Computed values

Sr$_3$Mn$_2$O$_8$ in R$\bar{3}$m | r²SCAN+U shifted to the HSE06 gap | static refractive index n(0): 2.01 | high-frequency dielectric constant ε$_∞$: 4.04 | real part of the complex refractive index at 589 nm: 2.07 | optical birefringence (λ → ∞): 0.028 | birefringence Δn at 589 nm: 0.031 | Abbe no.: 21
Sr4SbPO in I4mm | r²SCAN+rVV10 shifted to the HSE06 gap | static refractive index n(0): 2.60 | high-frequency dielectric constant ε$_∞$: 6.73 | real part of the complex refractive index at 589 nm: 3.00 | optical birefringence (λ → ∞): 0.049 | birefringence Δn at 589 nm: 0.154 | energy at which direct absorption first reaches 1 per micrometre: 1.83 eV